Na3Au3H4F2 (space group Cm, No. 8) / PET-MAD-S 1.6 (machine-learned potential) / formation energy: -0.83 eV atom⁻¹